Formula	Symmetry	Method	Crystal density [g/cm³]	Average nearest-neighbor distance ⟨d_NN⟩ [Å]	Lattice parameter along the a axis [Å]	Mean Au-site bond distance (CN = 8) [Å]
cubic Au1 Bi1 Sn1	F-43m, cubic	DFT (r2SCAN)	10.69	2.980	6.883	2.980